Simulation summary

1. AlGa7Sb8 [F-43m, #216], substitutional oxygen on the antimony site (O_Sb), atomic position 16e: 0.37, 0.37, 0.37: HSE06 hybrid DFT ε(-1/+1) − E_v 0.40 eV, E_c − ε(-1/+1) 0.52 eV
2. PZT 25/75 [I4mm, #107], V_Pb migration, ion charge: 2, path: the easiest that leads in all three directions: r²SCAN on a learned potential's paths 3D migration barrier 4.03 eV
3. α-Al2O3 [R-3c], Ge on Al's site next to Ti on Al's site: PBE0 (remark: some electrons of Ge_Al(-3) may be the host's own) binding energy of the complex ((Ge_Al–Ti_Al)′′′′ formed from Ge_Al′′′ + Ti_Al′, positive = bound) -0.44 eV
4. copper cadmium germanium selenide [Pmn21, #31], substitutional aluminum on the germanium site (Al_Ge), at the defect's most favorable μ limit: r²SCAN with HSE06 band edges defect formation energy at mid-gap 0.43 eV